Simulation summary

* monoclinic AuAgMo₁₆ (C2/m, No. 12), on the lattice of Ta16AgAu: r2SCAN mean distance d_avg of the 14 nearest atoms from the Mo site 3.041 Å